- LaTiGe(1 0 0) (P4/nmm, tetragonal), d_slab = 6.2 Å: DFT-PBEsol mean distance to the nearest neighbour 2.773 Å, distance between the film's outermost nuclei 4.269 Å, shortest distance between two atoms 2.586 Å
- Au5Cu4Ge(1 1 0) (P4/mmm, tetragonal), d_slab = 6.6 Å: DFT-r2SCAN mean distance to the nearest neighbour 2.644 Å, distance between the film's outermost nuclei 4.622 Å, shortest distance between two atoms 2.585 Å
- BeHg2Te3(1 0 0) (Cmc2_1, orthorhombic), d_slab = 19.6 Å: DFT-HSE06 mean distance to the nearest neighbour 2.562 Å, distance between the film's outermost nuclei 17.46 Å, shortest distance between two atoms 2.426 Å
- Tl2MnCl2Br4(1 0 1) (I4/mmm, tetragonal), d_slab = 17.1 Å: DFT-HSE06 mean distance to the nearest neighbour 2.594 Å, distance between the film's outermost nuclei 14.83 Å, shortest distance between two atoms 2.253 Å
- Hf2Pt2AlSb(1 1 0) (I-42d, tetragonal), d_slab = 6.6 Å: DFT-r2SCAN mean distance to the nearest neighbour 2.602 Å, distance between the film's outermost nuclei 4.832 Å, shortest distance between two atoms 2.521 Å
- Ti5VRh6(0 0 1) (Immm, orthorhombic), d_slab = 6.0 Å: DFT-r2SCAN mean distance to the nearest neighbour 2.574 Å, distance between the film's outermost nuclei 4.406 Å, shortest distance between two atoms 2.521 Å
- Ni2CuAl4 (R-3m), (11-20) surface, 4.1 Å film: DFT-r2SCAN mean distance to the nearest neighbour 2.413 Å, distance between the film's outermost nuclei 2.240 Å, shortest distance between two atoms 2.388 Å
- TaTi2C3(10-10) (P-3m1, trigonal), d_slab = 10.7 Å: DFT-r2SCAN mean distance to the nearest neighbour 2.080 Å, distance between the film's outermost nuclei 9.524 Å, shortest distance between two atoms 2.000 Å
- SnTe3(1 0 0) (P4/nmm, tetragonal), d_slab = 8.8 Å: DFT-PBEsol mean distance to the nearest neighbour 2.909 Å, distance between the film's outermost nuclei 7.068 Å, shortest distance between two atoms 2.728 Å
- YbIn3, (111)-oriented film, about 8 Å thick, with gallium in place of the outermost indium: DFT-PBEsol mean distance to the nearest neighbour 2.974 Å
- Ti5MoMn6, (001)-oriented film, ~12 Å thick ({110} of the parent cubic lattice), outermost Ti replaced by Hf: DFT-PBEsol mean distance to the nearest neighbour 2.514 Å, height between the outermost atoms 10.94 Å, distance from a replaced site to the nearest atom of the rest of the film 2.574 Å
- C14 Laves phase GdOs2(10-10), d_slab = 13.7 Å: DFT-PBEsol mean distance to the nearest neighbour 2.686 Å, distance between the film's outermost nuclei 12.45 Å, shortest distance between two atoms 2.435 Å
- Hf2Zr2VSe10 (C2/m, monoclinic), 2D sheet, 2-layer stack: r2SCAN+D3(BJ) mean distance to the nearest neighbour 2.613 Å, height between the outermost atoms 9.420 Å, mean spacing of the layers 6.150 Å
- VSn2 (I4/mcm), (100) surface, 10.0 Å film: DFT-r2SCAN mean distance to the nearest neighbour 2.718 Å, distance between the film's outermost nuclei 8.908 Å, shortest distance between two atoms 2.634 Å
- MgBeCd2Te4(0 1 0) (Cm, monoclinic), d_slab = 6.6 Å: DFT-HSE06 mean distance to the nearest neighbour 2.593 Å, distance between the film's outermost nuclei 5.021 Å, shortest distance between two atoms 2.376 Å
- Sr4SbBr5(0 1 0) (C2/m, monoclinic), d_slab = 6.9 Å: DFT-r2SCAN mean distance to the nearest neighbour 3.084 Å, distance between the film's outermost nuclei 5.951 Å, shortest distance between two atoms 3.022 Å